Calculations on a neutral Cu vacancy in CaCu2P2 (space group I4/mmm) (25-atom cell, from the pure elements) with LDA (remark: doubtful: it includes the strain energy of another functional's geometry) yield a defect formation enthalpy ΔH_f of 0.11 eV.
With AM05, we obtain for a neutral Ir vacancy defect (VIr) in Sc-Ir-In compound ScIr₂In (space group P4/mmm) (32-atom supercell, referenced to the pure elements) (remark: doubtful: it includes the strain energy of another functional's geometry) a defect formation enthalpy ΔH_f of 1.38 eV.
With HSE06, we obtain for a neutral Ga vacancy (3-fold site) in Ga2Al4N3P3 (space group Cm) (24-atom cell, from the pure elements) (remark: doubtful: it includes the strain energy of another functional's geometry) a defect formation enthalpy ΔH_f of 5.34 eV.
Calculations on a neutral Ge vacancy defect (VGe) (site 3 of 3) in ordered Ge₀.₆Si₀.₄ (space group C2/c) (in the germanium-rich limit, using a cell of 50 atoms) with r2SCAN+SOC (remark: doubtful: it includes the strain energy of another functional's geometry) yield a defect formation enthalpy ΔH_f of 3.59 eV.
Calculations on a neutral As vacancy defect (VAs) (site 3 of 6) in Ga₅BAs₆ (space group Cm) (72-atom supercell, referenced to the pure elements) with AM05 (remark: doubtful: it includes the strain energy of another functional's geometry) yield a defect formation enthalpy ΔH_f of 2.64 eV.
With PBEsol, we obtain for a neutral Te vacancy (site 4 of 5) in CdHg2Zn2Te5 (space group Cm) (30-atom cell, from the pure elements) a defect formation enthalpy ΔH_f of 1.75 eV.
With PBEsol+D3(BJ), we obtain for a neutral Pb vacancy (site 2 of 2) in Mg2Pb3S5 (space group C2/m) (40-atom cell, from the pure elements) (remark: doubtful: it includes the strain energy of another functional's geometry) a defect formation enthalpy ΔH_f of 2.82 eV.
With r2SCAN, we obtain for a neutral Al vacancy defect (VAl) (next to 1 As and 3 Sb) in ordered In₀.₅Al₀.₅As₀.₂₅Sb₀.₇₅ (space group P3m1) (32-atom supercell, referenced to the pure elements) (remark: doubtful) a defect formation enthalpy ΔH_f of 2.90 eV.
Calculations on a neutral Mg self-interstitial (Mgᵢ) in ordered Mg₀.₆₂₅Cd₀.₃₇₅S (space group P4̄) (32-atom supercell, referenced to the pure elements) with PBEsol yield a defect formation enthalpy ΔH_f of 1.79 eV.
Calculations on a neutral He interstitial defect (Heᵢ) in CsCr₅S₈ (cesium chromium sulfide) (space group C2/m) (28-atom supercell, referenced to the pure elements) with SOGGA (remark: not the ground state; doubtful: it includes the strain energy of another functional's geometry) yield a defect formation enthalpy ΔH_f of 0.50 eV.
With optB86b-vdW, we obtain for a neutral O vacancy defect (VO) (next to 1 Ca and 3 In) in InCaO₂Cl (space group C2/m) (30-atom supercell, referenced to the pure elements) (remark: doubtful: it includes the strain energy of another functional's geometry) a defect formation enthalpy ΔH_f of 4.15 eV.
Calculations on a neutral Ca vacancy defect (VCa) in Ca₂Pt₆Si₃ (calcium platinum silicide) (space group P31m) (33-atom supercell, referenced to the pure elements) with PBEsol yield a defect formation enthalpy ΔH_f of 3.80 eV.
Calculations on a neutral Nb vacancy defect (VNb) (site 2 of 3) in Nb₁₀Si₇ (niobium silicide) (space group P3̄1m) (in the niobium-rich limit, using a cell of 34 atoms) with PBEsol yield a defect formation enthalpy ΔH_f of 2.55 eV.
Calculations on a neutral Mg-on-Al antisite (MgAl) in Mg-Au-Al compound MgAu₈Al₂ (space group P1̄) (33-atom supercell, referenced to the pure elements) with PBEsol yield a defect formation enthalpy ΔH_f of 0.08 eV.
Calculations on a neutral Mg-on-Al antisite (MgAl) in Mg-Ag-Al compound MgAg₆Al (space group P4/mmm) (32-atom supercell, referenced to the pure elements) with HSE06 (remark: doubtful: it includes the strain energy of another functional's geometry) yield a defect formation enthalpy ΔH_f of -0.33 eV.
With PBEsol, we obtain for a neutral Ca vacancy in CaZn4Al2 (space group I4/mmm) (28-atom cell, from the pure elements) a defect formation enthalpy ΔH_f of 1.73 eV.
Calculations on a neutral Pt vacancy defect (VPt) (site 4 of 4) in Mg-Pt-Ga compound Mg₂Pt₉Ga (space group P4/mmm) (24-atom supercell, referenced to the pure elements) with MACE-MPA-0 (machine-learned potential) yield a defect formation enthalpy ΔH_f of 1.15 eV.
With r2SCAN+D3(BJ)-ATM, we obtain for a neutral H interstitial defect (Hᵢ) in ordered Sc₂Cd₀.₅Zn₀.₅O₄ (space group F4̄3m) (28-atom supercell, referenced to the pure elements) a defect formation enthalpy ΔH_f of 2.29 eV.
With PET-MAD-S 1.6 (machine-learned potential), we obtain for a neutral Zn-on-Y antisite (ZnY) in Y-Zn-Ga compound YZnGa₂ (space group P4/mmm) (32-atom supercell, referenced to the pure elements) a defect formation enthalpy ΔH_f of 3.09 eV.
Calculations on a neutral S vacancy defect (VS) in NiTeS₂ (space group R3̄m) (28-atom supercell, referenced to the pure elements) with LDA (remark: doubtful: it includes the strain energy of another functional's geometry) yield a defect formation enthalpy ΔH_f of 1.13 eV.
Calculations on a neutral In vacancy defect (VIn) (site 2 of 2) in TlIn₄I₅ (thallium indium iodide) (space group C2/m) (30-atom supercell, referenced to the pure elements) with PBEsol yield a defect formation enthalpy ΔH_f of 0.51 eV.
Calculations on a neutral Te vacancy defect (VTe) (site 1 of 2) in In₅Te₆ (indium telluride) (space group C2/m) (in the indium-rich limit, using a cell of 33 atoms) with r2SCAN+SOC (remark: doubtful: it includes the strain energy of another functional's geometry) yield a defect formation enthalpy ΔH_f of 1.00 eV.
With r2SCAN, we obtain for a neutral Te vacancy defect (VTe) (site 2 of 2) in Y₈SiBi₃Te₄ (space group R3̄m) (32-atom supercell, referenced to the pure elements) a defect formation enthalpy ΔH_f of 4.18 eV.
Calculations on a neutral N vacancy defect (VN) (next to 3 Al, 2 Sc and 1 Y) in YScAl₂N₄ (yttrium scandium aluminum nitride) (space group C2/m) (32-atom supercell, referenced to the pure elements) with PBEsol yield a defect formation enthalpy ΔH_f of 3.63 eV.